Q: What does hybrid DFT (HSE06) give for B<sub>3</sub>KNa<sub>2</sub>O<sub>6</sub> (#15)?
A: The calculated E<sub>gap</sub> is 5.96 eV.

Task: estimate the DFT (r2SCAN) result for LiN<sub>4</sub>Ti<sub>3</sub> (#139).
Answer: calculated E<sub>gap</sub> 0.00 eV

Q: What does hybrid DFT (HSE06) give for Cs2PdCl4F (I4/mmm)?
A: The calculated E<sub>gap</sub> is 1.81 eV.

Q: What does hybrid DFT (HSE06) give for Na2BaO(O2) (P63mc)?
A: The calculated E<sub>gap</sub> is 4.18 eV.

Task: estimate the DFT (r2SCAN) result for LiCrSe2 (I41/amd).
Answer: calculated E<sub>gap</sub> 0.00 eV

Task: estimate the DFT (r2SCAN) result for kesterite Cu2ZnSnSe4 (I-4).
Answer: calculated E<sub>gap</sub> 0.08 eV
As measured, it has a band gap of 1.0 eV (direct).

Task: estimate the hybrid DFT (HSE06) result for Na3TaSe4 (I-43m).
Answer: calculated E<sub>gap</sub> 2.44 eV

Task: estimate the DFT (r2SCAN) result for NaBaCoH6 (F-43m).
Answer: calculated E<sub>gap</sub> 2.45 eV